Relaxed structures from a DFT study of the reaction H(g) + SiH2Cl* → SiH2* + HCl(g) (abstraction by a radical) at a surface C atom on otherwise H-covered diamond(001)-2×1

They can include metastable forms and reference structures, such as a clean host or a free molecule. Learned potentials proposed many of the starting structures, and made any amorphous part.

A slab (C112ClH33Si), relaxed in r2SCAN+rVV10 with the first 48 atoms held:
147
Lattice="10.0618 0 0 0 10.0618 0 0 0 22.5" pbc="T T F"
H 0 2.59 6
H 2.515 2.59 6
H 5.031 2.59 6
H 7.546 2.59 6
H 0 4.957 6
H 2.515 4.957 6
H 5.031 4.957 6
H 7.546 4.957 6
H 0 7.62 6
H 2.515 7.62 6
H 5.031 7.62 6
H 7.546 7.62 6
H 0 9.988 6
H 2.515 9.988 6
H 5.031 9.988 6
H 7.546 9.988 6
C 0 2.973 7.01
C 2.515 2.973 7.01
C 5.031 2.973 7.01
C 7.546 2.973 7.01
C 0 4.573 7.01
C 2.515 4.573 7.01
C 5.031 4.573 7.01
C 7.546 4.573 7.01
C 0 8.004 7.01
C 2.515 8.004 7.01
C 5.031 8.004 7.01
C 7.546 8.004 7.01
C 0 9.604 7.01
C 2.515 9.604 7.01
C 5.031 9.604 7.01
C 7.546 9.604 7.01
C 1.258 0 7.785
C 3.773 0 7.785
C 6.289 0 7.785
C 8.804 0 7.785
C 1.258 2.515 7.785
C 3.773 2.515 7.785
C 6.289 2.515 7.785
C 8.804 2.515 7.785
C 1.258 5.031 7.785
C 3.773 5.031 7.785
C 6.289 5.031 7.785
C 8.804 5.031 7.785
C 1.258 7.546 7.785
C 3.773 7.546 7.785
C 6.289 7.546 7.785
C 8.804 7.546 7.785
C 1.266 1.258 8.623
C 3.765 1.258 8.623
C 6.296 1.258 8.622
C 8.797 1.258 8.621
C 1.266 6.288 8.623
C 3.765 6.288 8.623
C 6.296 6.288 8.622
C 8.797 6.289 8.621
C 1.267 3.773 8.784
C 3.763 3.773 8.785
C 6.297 3.773 8.783
C 8.794 3.773 8.781
C 1.268 8.804 8.782
C 3.764 8.804 8.781
C 6.3 8.804 8.78
C 8.795 8.804 8.781
C 0 1.257 9.497
C 5.03 1.259 9.499
C 0 6.289 9.497
C 5.03 6.288 9.499
C 2.516 1.258 9.601
C 7.546 1.257 9.596
C -0.001 3.773 9.586
C 5.028 3.773 9.59
C 2.517 6.288 9.601
C 7.546 6.289 9.595
C 0 8.804 9.585
C 5.034 8.804 9.582
C 2.516 3.773 9.692
C 7.546 3.773 9.684
C 2.515 8.804 9.686
C 7.548 8.804 9.684
C 0 0.015 10.392
C 5.034 0.013 10.388
C 5.029 2.503 10.399
C 10.06 2.5 10.392
C 5.029 5.043 10.399
C 10.06 5.047 10.392
C 0 7.532 10.392
C 5.034 7.533 10.388
C 2.517 0.012 10.572
C 7.548 0.012 10.569
C 2.515 2.504 10.581
C 7.546 2.502 10.567
C 2.515 5.043 10.581
C 7.546 5.045 10.567
C 2.517 7.535 10.572
C 7.548 7.535 10.569
C 1.168 0.014 11.383
C 3.867 0.01 11.376
C 6.204 0.013 11.378
C 8.893 0.014 11.381
C 1.164 2.5 11.385
C 3.863 2.497 11.4
C 6.2 2.5 11.379
C 8.889 2.5 11.379
C 1.164 5.046 11.385
C 3.863 5.05 11.4
C 6.2 5.047 11.379
C 8.889 5.047 11.379
C 1.168 7.532 11.383
C 3.868 7.537 11.376
C 6.203 7.534 11.378
C 8.893 7.533 11.38
C 4.229 1.243 12.203
C 0.807 1.256 12.208
C 5.849 1.254 12.203
C 9.246 1.257 12.205
C 0.798 3.773 12.176
C 4.221 3.773 12.235
C 5.871 3.773 12.177
C 9.239 3.773 12.174
C 0.807 6.29 12.208
C 4.229 6.304 12.203
C 5.849 6.292 12.203
C 9.246 6.289 12.205
C 0.812 8.804 12.18
C 4.222 8.804 12.174
C 5.848 8.804 12.176
C 9.248 8.804 12.178
H 3.801 1.207 13.207
H 1.238 1.254 13.213
H 6.283 1.255 13.208
H 8.81 1.258 13.209
H 1.183 3.773 13.198
H 6.334 3.773 13.164
H 8.816 3.773 13.183
H 1.238 6.292 13.213
H 3.801 6.339 13.207
H 6.283 6.292 13.208
H 8.81 6.289 13.209
H 1.235 8.805 13.189
H 3.796 8.805 13.182
H 6.27 8.804 13.185
H 8.823 8.804 13.187
Si 3.561 3.773 14.022
H 2.75 2.587 14.366
H 2.751 4.961 14.362
Cl 5.097 3.775 15.42

A slab (C112H33Si, net moment 1 μB), relaxed in r2SCAN+rVV10 with the first 48 atoms held:
146
Lattice="10.0618 0 0 0 10.0618 0 0 0 22.5" pbc="T T F"
H 0 2.59 6
H 2.515 2.59 6
H 5.031 2.59 6
H 7.546 2.59 6
H 0 4.957 6
H 2.515 4.957 6
H 5.031 4.957 6
H 7.546 4.957 6
H 0 7.62 6
H 2.515 7.62 6
H 5.031 7.62 6
H 7.546 7.62 6
H 0 9.988 6
H 2.515 9.988 6
H 5.031 9.988 6
H 7.546 9.988 6
C 0 2.973 7.01
C 2.515 2.973 7.01
C 5.031 2.973 7.01
C 7.546 2.973 7.01
C 0 4.573 7.01
C 2.515 4.573 7.01
C 5.031 4.573 7.01
C 7.546 4.573 7.01
C 0 8.004 7.01
C 2.515 8.004 7.01
C 5.031 8.004 7.01
C 7.546 8.004 7.01
C 0 9.604 7.01
C 2.515 9.604 7.01
C 5.031 9.604 7.01
C 7.546 9.604 7.01
C 1.258 0 7.785
C 3.773 0 7.785
C 6.289 0 7.785
C 8.804 0 7.785
C 1.258 2.515 7.785
C 3.773 2.515 7.785
C 6.289 2.515 7.785
C 8.804 2.515 7.785
C 1.258 5.031 7.785
C 3.773 5.031 7.785
C 6.289 5.031 7.785
C 8.804 5.031 7.785
C 1.258 7.546 7.785
C 3.773 7.546 7.785
C 6.289 7.546 7.785
C 8.804 7.546 7.785
C 1.266 1.258 8.623
C 3.766 1.258 8.623
C 6.296 1.258 8.623
C 8.797 1.257 8.622
C 1.266 6.288 8.623
C 3.766 6.288 8.623
C 6.296 6.288 8.623
C 8.797 6.289 8.622
C 1.267 3.773 8.784
C 3.763 3.773 8.784
C 6.297 3.773 8.784
C 8.794 3.773 8.782
C 1.267 8.804 8.781
C 3.764 8.804 8.781
C 6.3 8.804 8.78
C 8.795 8.804 8.782
C 0 1.258 9.497
C 5.03 1.259 9.499
C 0 6.289 9.497
C 5.03 6.288 9.499
C 2.516 1.258 9.6
C 7.547 1.257 9.596
C -0.001 3.773 9.586
C 5.029 3.773 9.59
C 2.516 6.288 9.6
C 7.547 6.289 9.596
C 0 8.804 9.586
C 5.033 8.804 9.581
C 2.516 3.773 9.691
C 7.546 3.773 9.686
C 2.515 8.804 9.684
C 7.547 8.804 9.685
C 0 0.015 10.393
C 5.033 0.013 10.387
C 5.029 2.503 10.399
C 10.061 2.5 10.392
C 5.029 5.043 10.399
C 10.061 5.046 10.392
C 0 7.532 10.393
C 5.033 7.533 10.387
C 2.516 0.012 10.57
C 7.547 0.012 10.571
C 2.515 2.505 10.579
C 7.547 2.501 10.569
C 2.515 5.041 10.579
C 7.547 5.046 10.569
C 2.516 7.535 10.57
C 7.547 7.534 10.571
C 1.169 0.015 11.383
C 3.864 0.01 11.372
C 6.2 0.013 11.38
C 8.893 0.014 11.382
C 1.165 2.502 11.384
C 3.862 2.499 11.397
C 6.201 2.498 11.381
C 8.891 2.5 11.381
C 1.165 5.045 11.384
C 3.862 5.047 11.398
C 6.201 5.048 11.381
C 8.891 5.046 11.381
C 1.169 7.532 11.383
C 3.865 7.536 11.372
C 6.2 7.534 11.38
C 8.893 7.532 11.382
C 4.218 1.243 12.199
C 0.81 1.258 12.208
C 5.842 1.253 12.206
C 9.249 1.258 12.207
C 0.801 3.773 12.178
C 4.221 3.773 12.227
C 5.875 3.773 12.176
C 9.243 3.773 12.176
C 0.81 6.288 12.208
C 4.218 6.303 12.2
C 5.842 6.293 12.206
C 9.249 6.289 12.207
C 0.813 8.804 12.18
C 4.218 8.804 12.172
C 5.843 8.804 12.177
C 9.249 8.804 12.179
H 3.78 1.211 13.199
H 1.244 1.26 13.214
H 6.272 1.253 13.213
H 8.813 1.258 13.211
H 1.219 3.773 13.19
H 6.336 3.773 13.171
H 8.82 3.773 13.185
H 1.244 6.286 13.214
H 3.781 6.336 13.199
H 6.272 6.293 13.213
H 8.813 6.289 13.211
H 1.237 8.804 13.189
H 3.79 8.804 13.18
H 6.265 8.804 13.186
H 8.825 8.804 13.188
Si 3.756 3.761 14.071
H 4.378 2.599 14.765
H 4.285 4.965 14.769

A slab (C112ClH33Si), relaxed in r2SCAN+rVV10 with the first 48 atoms held:
147
Lattice="10.0618 0 0 0 10.0618 0 0 0 25" pbc="T T F"
H 0 2.59 6
H 2.515 2.59 6
H 5.031 2.59 6
H 7.546 2.59 6
H 0 4.957 6
H 2.515 4.957 6
H 5.031 4.957 6
H 7.546 4.957 6
H 0 7.62 6
H 2.515 7.62 6
H 5.031 7.62 6
H 7.546 7.62 6
H 0 9.988 6
H 2.515 9.988 6
H 5.031 9.988 6
H 7.546 9.988 6
C 0 2.973 7.01
C 2.515 2.973 7.01
C 5.031 2.973 7.01
C 7.546 2.973 7.01
C 0 4.573 7.01
C 2.515 4.573 7.01
C 5.031 4.573 7.01
C 7.546 4.573 7.01
C 0 8.004 7.01
C 2.515 8.004 7.01
C 5.031 8.004 7.01
C 7.546 8.004 7.01
C 0 9.604 7.01
C 2.515 9.604 7.01
C 5.031 9.604 7.01
C 7.546 9.604 7.01
C 1.258 0 7.785
C 3.773 0 7.785
C 6.289 0 7.785
C 8.804 0 7.785
C 1.258 2.515 7.785
C 3.773 2.515 7.785
C 6.289 2.515 7.785
C 8.804 2.515 7.785
C 1.258 5.031 7.785
C 3.773 5.031 7.785
C 6.289 5.031 7.785
C 8.804 5.031 7.785
C 1.258 7.546 7.785
C 3.773 7.546 7.785
C 6.289 7.546 7.785
C 8.804 7.546 7.785
C 1.266 1.258 8.623
C 3.765 1.258 8.623
C 6.296 1.258 8.622
C 8.797 1.258 8.621
C 1.266 6.288 8.623
C 3.765 6.288 8.623
C 6.296 6.288 8.622
C 8.797 6.289 8.621
C 1.267 3.773 8.784
C 3.763 3.773 8.785
C 6.297 3.773 8.783
C 8.794 3.773 8.781
C 1.268 8.804 8.782
C 3.764 8.804 8.781
C 6.3 8.804 8.78
C 8.795 8.804 8.781
C 0 1.257 9.497
C 5.03 1.259 9.499
C 0 6.289 9.497
C 5.03 6.288 9.499
C 2.516 1.258 9.601
C 7.546 1.257 9.596
C -0.001 3.773 9.586
C 5.028 3.773 9.59
C 2.517 6.289 9.601
C 7.546 6.289 9.595
C 0 8.804 9.585
C 5.034 8.804 9.582
C 2.516 3.773 9.692
C 7.546 3.773 9.684
C 2.515 8.804 9.686
C 7.548 8.804 9.684
C 0 0.015 10.392
C 5.034 0.013 10.388
C 5.029 2.503 10.399
C 10.06 2.5 10.392
C 5.029 5.043 10.399
C 10.06 5.047 10.392
C 0 7.532 10.392
C 5.034 7.533 10.388
C 2.516 0.012 10.572
C 7.548 0.012 10.569
C 2.515 2.504 10.581
C 7.546 2.502 10.567
C 2.515 5.043 10.581
C 7.546 5.045 10.567
C 2.517 7.535 10.572
C 7.548 7.535 10.569
C 1.168 0.014 11.383
C 3.867 0.01 11.375
C 6.204 0.013 11.378
C 8.893 0.014 11.381
C 1.164 2.5 11.385
C 3.863 2.497 11.4
C 6.2 2.5 11.379
C 8.889 2.5 11.379
C 1.164 5.046 11.385
C 3.863 5.05 11.4
C 6.2 5.047 11.379
C 8.889 5.047 11.379
C 1.168 7.532 11.383
C 3.868 7.537 11.376
C 6.203 7.534 11.378
C 8.893 7.533 11.38
C 4.229 1.243 12.203
C 0.807 1.256 12.208
C 5.849 1.254 12.203
C 9.246 1.257 12.205
C 0.798 3.773 12.176
C 4.221 3.773 12.235
C 5.871 3.773 12.177
C 9.239 3.773 12.174
C 0.807 6.29 12.208
C 4.229 6.304 12.203
C 5.849 6.292 12.203
C 9.246 6.289 12.205
C 0.812 8.804 12.18
C 4.222 8.804 12.174
C 5.848 8.804 12.176
C 9.248 8.804 12.178
H 3.801 1.207 13.207
H 1.238 1.254 13.213
H 6.283 1.255 13.208
H 8.81 1.258 13.209
H 1.183 3.773 13.198
H 6.334 3.773 13.164
H 8.816 3.773 13.183
H 1.238 6.292 13.213
H 3.801 6.339 13.207
H 6.283 6.292 13.208
H 8.81 6.289 13.209
H 1.235 8.805 13.189
H 3.796 8.805 13.182
H 6.27 8.804 13.185
H 8.823 8.804 13.187
Si 3.56 3.773 14.022
H 2.75 2.587 14.366
H 2.751 4.961 14.362
Cl 5.097 3.775 15.42

A slab (C112H33Si, net moment 1 μB), relaxed in r2SCAN+rVV10 with the first 48 atoms held:
146
Lattice="10.0618 0 0 0 10.0618 0 0 0 25" pbc="T T F"
H 0 2.59 6
H 2.516 2.59 6
H 5.031 2.59 6
H 7.546 2.59 6
H 0 4.957 6
H 2.516 4.957 6
H 5.031 4.957 6
H 7.546 4.957 6
H 0 7.62 6
H 2.516 7.62 6
H 5.031 7.62 6
H 7.546 7.62 6
H 0 9.988 6
H 2.516 9.988 6
H 5.031 9.988 6
H 7.546 9.988 6
C 0 2.973 7.01
C 2.516 2.973 7.01
C 5.031 2.973 7.01
C 7.546 2.973 7.01
C 0 4.573 7.01
C 2.516 4.573 7.01
C 5.031 4.573 7.01
C 7.546 4.573 7.01
C 0 8.004 7.01
C 2.516 8.004 7.01
C 5.031 8.004 7.01
C 7.546 8.004 7.01
C 0 9.604 7.01
C 2.516 9.604 7.01
C 5.031 9.604 7.01
C 7.546 9.604 7.01
C 1.258 0 7.784
C 3.773 0 7.784
C 6.289 0 7.784
C 8.804 0 7.784
C 1.258 2.516 7.784
C 3.773 2.516 7.784
C 6.289 2.516 7.784
C 8.804 2.516 7.784
C 1.258 5.031 7.784
C 3.773 5.031 7.784
C 6.289 5.031 7.784
C 8.804 5.031 7.784
C 1.258 7.546 7.784
C 3.773 7.546 7.784
C 6.289 7.546 7.784
C 8.804 7.546 7.784
C 1.266 1.258 8.623
C 3.765 1.259 8.623
C 6.296 1.259 8.622
C 8.797 1.258 8.621
C 1.266 6.288 8.623
C 3.765 6.288 8.623
C 6.296 6.288 8.622
C 8.797 6.289 8.621
C 1.268 3.773 8.784
C 3.763 3.773 8.784
C 6.297 3.773 8.783
C 8.794 3.773 8.781
C 1.268 8.804 8.782
C 3.764 8.804 8.781
C 6.3 8.804 8.78
C 8.795 8.804 8.781
C 0 1.258 9.497
C 5.03 1.259 9.499
C 0 6.289 9.497
C 5.03 6.288 9.499
C 2.516 1.258 9.6
C 7.547 1.257 9.595
C -0.001 3.773 9.586
C 5.028 3.773 9.59
C 2.516 6.288 9.6
C 7.547 6.289 9.596
C 0.001 8.804 9.585
C 5.034 8.804 9.581
C 2.516 3.773 9.691
C 7.546 3.773 9.685
C 2.515 8.804 9.685
C 7.548 8.804 9.684
C 0.001 0.015 10.392
C 5.034 0.013 10.387
C 5.028 2.504 10.399
C 10.06 2.5 10.391
C 5.028 5.043 10.399
C 10.06 5.047 10.391
C 0.001 7.532 10.392
C 5.034 7.533 10.387
C 2.516 0.012 10.571
C 7.548 0.012 10.569
C 2.514 2.504 10.58
C 7.546 2.501 10.568
C 2.514 5.043 10.58
C 7.546 5.045 10.568
C 2.516 7.534 10.571
C 7.548 7.535 10.569
C 1.169 0.015 11.383
C 3.867 0.01 11.374
C 6.203 0.013 11.378
C 8.893 0.014 11.381
C 1.164 2.501 11.385
C 3.861 2.498 11.399
C 6.201 2.5 11.38
C 8.89 2.5 11.379
C 1.164 5.045 11.385
C 3.861 5.049 11.399
C 6.201 5.047 11.38
C 8.89 5.047 11.379
C 1.169 7.532 11.383
C 3.867 7.536 11.374
C 6.203 7.534 11.378
C 8.893 7.533 11.381
C 4.225 1.243 12.202
C 0.809 1.257 12.208
C 5.846 1.254 12.203
C 9.248 1.257 12.205
C 0.799 3.773 12.177
C 4.212 3.773 12.231
C 5.868 3.773 12.177
C 9.241 3.773 12.174
C 0.809 6.289 12.208
C 4.225 6.303 12.202
C 5.846 6.292 12.204
C 9.248 6.289 12.205
C 0.813 8.804 12.179
C 4.221 8.804 12.173
C 5.846 8.804 12.175
C 9.249 8.804 12.178
H 3.793 1.21 13.203
H 1.241 1.259 13.213
H 6.28 1.253 13.209
H 8.812 1.257 13.209
H 1.2 3.773 13.194
H 6.32 3.773 13.174
H 8.817 3.773 13.183
H 1.241 6.288 13.213
H 3.793 6.336 13.203
H 6.28 6.293 13.209
H 8.812 6.289 13.21
H 1.236 8.804 13.189
H 3.794 8.804 13.181
H 6.27 8.804 13.185
H 8.824 8.804 13.187
Si 3.65 3.772 14.058
H 2.864 2.584 14.484
H 2.868 4.963 14.486
